First-principles data

[DFT (r2SCAN)] an SnS-type monolayer of PbSnSSe (Sn and S above, Pb and Se below), relaxed from a polar start (remark: not checked against measurements): a_armchair = 4.483 Å, lattice constant along the zigzag direction = 4.173 Å, thickness between the outermost atomic planes = 2.91 Å, off-center displacement of the metal ions along the armchair axis = 0.366 Å, in-plane P_2D = 267 pC/m, voltage of the top-side vacuum with respect to the bottom-side vacuum = -0.704 V
[HISS] C dangling bond (backed by three Si) with added NH2 near the interface of Al2O3 on 4H-SiC(0001), 1.1 Å into the 4H-SiC from interface 2, the C face, (000-1), of 4H-SiC against Al2O3 (remark: one site in one model; shallow levels aren't counted; a lower structure may be missing; the passivant also bonds to other atoms; its depth differs with its charge): thermodynamically stable charge state over the entire 4H-SiC band gap = 0.00 e
[RPBE//rev-vdW-DF2] SiH3SiHSiH3 adsorbed on the Si-terminated (111) face of C54-type TiSi2 after preadsorption of 5.9 I atoms per nm², 1.36 nm² cell (remark: the same calculation in rev-vdW-DF2 missed its lab check on clean surfaces; the surface itself rearranges; the layer rearranges into a higher form than its reference, and a lower one may exist; the layer has a lower arrangement that the search missed): formation energy relative to SiH4(g) and H2(g) = 1.74 eV, weakening of adsorption relative to the clean surface (positive if weaker) = 1.48 eV
[r²SCAN-D4/SMD//B3LYP-D4] aqueous cleavage of the Si-O bond of Si(OH)3-OC2H5 (a cluster model of deposited SiO2) by HF with H3O⁺, 3 further explicit waters, etchant at 1 mol/L, its parts already together, an alternative to the lowest path found, associative path (remark: this method missed its lab check): maximum Gibbs energy rise from the reactants or any minimum to a later transition state at 25 °C = 61.1 kJ/mol